Computed values

With r2SCAN, we obtain for tetragonal Sc2RuPt3Si4 (space group P-4m2) an average Bader volume per Sc atom of 11.4 Å3, an average Bader volume per Ru atom of 18.8 Å3, an average Bader volume per Pt atom of 25.2 Å3 and an average Bader volume per Si atom of 10.9 Å3.